{"compound": "HfZrTi", "space_group": "P-6m2", "method": "DFT (r2SCAN)", "absolute local spin moment on Ti including SOC [μ_B]": 0.34, "net spin magnetisation including spin-orbit coupling [μB per formula unit]": 0.16}
{"compound": "KBa4U3O12", "space_group": "Im-3m", "method": "r2SCAN+U", "absolute local spin moment on U including SOC [μ_B]": 0.77}
{"compound": "Rb2BaPu2O7", "space_group": "I4/mmm", "method": "DFT (r2SCAN)", "absolute local spin moment on Pu including SOC [μ_B]": 2.49, "net spin magnetisation including spin-orbit coupling [μB per formula unit]": 0.07}
{"compound": "Ta3VMn2", "space_group": "P4/mmm", "method": "DFT (r2SCAN)", "absolute local spin moment on V including SOC [μ_B]": 0.65}
{"compound": "TlAg2CeBr6", "space_group": "R3", "method": "r2SCAN+U", "absolute local spin moment on Ce including SOC [μ_B]": 1.00, "net spin magnetisation including spin-orbit coupling [μB per formula unit]": 0.99}
{"compound": "VMn2Ir", "space_group": "Fm-3m", "method": "DFT (r2SCAN)", "absolute local spin moment on V including SOC [μ_B]": 2.23, "absolute local spin moment on Mn including SOC [μ_B]": 3.33, "absolute local spin moment on Ir including SOC [μ_B]": 0.28, "net spin magnetisation including spin-orbit coupling [μB per formula unit]": 4.19}
{"compound": "SrFeOsO6", "space_group": "P312", "method": "r2SCAN+U", "absolute local spin moment on Fe including SOC [μ_B]": 3.93, "absolute local spin moment on Os including SOC [μ_B]": 0.38, "net spin magnetisation including spin-orbit coupling [μB per formula unit]": 4.08}
{"compound": "Yb4Ru7Sb6", "space_group": "Im-3m", "method": "DFT (r2SCAN)", "absolute local spin moment on Yb including SOC [μ_B]": 0.35, "net spin magnetisation including spin-orbit coupling [μB per formula unit]": 3.30}
{"compound": "V2Fe3Pt3", "space_group": "Pmmm", "method": "DFT (r2SCAN)", "absolute local spin moment on V including SOC [μ_B]": 2.00, "absolute local spin moment on Pt including SOC [μ_B]": 0.11, "net spin magnetisation including spin-orbit coupling [μB per formula unit]": 3.82}
{"compound": "K2NpO2Cl4", "space_group": "C2/m", "method": "r2SCAN+rVV10", "absolute local spin moment on Np including SOC [μ_B]": 0.74, "net spin magnetisation including spin-orbit coupling [μB per formula unit]": 0.93}
{"compound": "K5U2Cl12", "space_group": "C2/m", "method": "r2SCAN+U", "absolute local spin moment on U including SOC [μ_B]": 2.20, "net spin magnetisation including spin-orbit coupling [μB per formula unit]": 4.77}
{"compound": "ytterbium orthoaluminate perovskite", "method": "DFT (r2SCAN)", "absolute local spin moment on Yb including SOC [μ_B]": 0.86, "net spin magnetisation including spin-orbit coupling [μB per formula unit]": 0.92}